[r2SCAN+rVV10] KLaS2(0001) deposited on Bi2O2S(110): interfacial work of separation = 0.376 J m-2, shortest interfacial contact distance = 2.62 Å, interface dipole = -1.54 eV
[r2SCAN+rVV10] NiTe2(0001) deposited on 1T'-MoTe2(001): interfacial work of separation = 0.370 J m-2, shortest interfacial contact distance = 3.57 Å, V_CPD = -0.106 eV
[r2SCAN+rVV10] PbS(100) deposited on LaSF(001), fit 2: interfacial work of separation = 0.400 J m-2, shortest interfacial contact distance = 3.29 Å, interface dipole = -0.727 eV
[r2SCAN+rVV10] Au(111) deposited on Ru2B3(10-11): interfacial work of separation = 3.16 J m-2, shortest interfacial contact distance = 2.15 Å, V_CPD = -0.246 eV